Simulation summary

zinc-blende gallium phosphide (F-43m, cubic), P-site vacancy neighboring interstitial H, charge +1, spin 1/2, about Cs symmetry, nucleus: Ga with 3 P at 2.31 to 2.32 Å, 4.03 Å from the atom with the most spin, mean of 2 alike by r²SCAN on HSE06 geometries (remark: this charge is never the stable one; the isotropic part lacks core polarization; in a test radical the isotropic part was over 25% off the all-electron value) -> gallium-69 contact hyperfine constant 65.1 MHz, ⁶⁹Ga anisotropic hyperfine parameter b (A∥ = a + 2b) 15.6 MHz
beta-gallium oxide, Ca on the Ga site neighboring a Ga-site vacancy, charge -1, spin 1/2, on the Ga site with 4 O at a mean 1.84 Å and the Ga site with 6 O at a mean 2.00 Å, about C1 symmetry, nucleus: Ga with 6 O at 1.93 to 2.18 Å, 2.18 Å from the atom with the most spin by hybrid DFT (HSE06) (remark: the isotropic part lacks core polarization) -> gallium-69 contact hyperfine constant -12.0 MHz, ⁶⁹Ga anisotropic hyperfine parameter b (A∥ = a + 2b) 1.87 MHz
wurtzite gallium nitride (P6<sub>3</sub>mc, hexagonal), Cd on the Ga site neighboring Zn on the Ga site, charge 0, spin 1, about C1 symmetry, nucleus: Ga with 4 N at 1.93 to 1.95 Å, 1.93 Å from the atom with the most spin, mean of 2 alike by PBEsol on HSE06 geometries (remark: the isotropic part lacks core polarization) -> gallium-69 contact hyperfine constant -32.6 MHz, ⁶⁹Ga anisotropic hyperfine parameter b (A∥ = a + 2b) -0.70 MHz
zinc-blende gallium arsenide, Ga antisite on the As site neighboring a Ga antisite on the As site, charge +1, spin 1/2, about Cs symmetry, nucleus: Ga with 3 As at 2.44 to 2.46 Å and 1 Ga at 2.56 Å, 2.56 Å from the atom with the most spin, mean of 2 alike by r²SCAN on HSE06 geometries (remark: the ground state is unsure; the isotropic part lacks core polarization; in a test radical the isotropic part was over 25% off the all-electron value) -> gallium-69 contact hyperfine constant 146 MHz, ⁶⁹Ga anisotropic hyperfine parameter b (A∥ = a + 2b) 41.6 MHz